Calculated properties

MoO3 (P6/mmm)
functional: DFT-r2SCAN
remark: without LO-TO splitting
ω_max(Γ): 805 cm^-1
measured: MoO3 (Pnma): highest zone-centre phonon = 996 cm⁻¹ (298 K, b_u Mo-O1 stretch, infrared spectroscopy)

Mo5Ti3 (P4/mmm)
functional: EAM (force field)
remark: without LO-TO splitting
ω_max(Γ): 268 cm^-1

PbSi5Ge6 (C222)
functional: PET-OMat-S (machine-learned potential)
remark: without LO-TO splitting
ω_max(Γ): 381 cm^-1

Al2AuLiSe4 (I-42m)
functional: DFT-PBEsol
remark: without LO-TO splitting
ω_max(Γ): 404 cm^-1

Cd5Mg2S5Se2 (R3m)
functional: PET-OMAD-S (machine-learned potential)
remark: without LO-TO splitting
ω_max(Γ): 323 cm^-1

Ir5CrAs (P4/mmm)
functional: PET-OMat-S (machine-learned potential)
remark: without LO-TO splitting
ω_max(Γ): 260 cm^-1

Nb5S2 (I4/mmm)
functional: HSE06+D3(BJ)
remark: without LO-TO splitting
ω_max(Γ): 335 cm^-1

Ga2Os2LaC (P4/mmm)
functional: DFT (LDA)
remark: without LO-TO splitting
ω_max(Γ): 564 cm^-1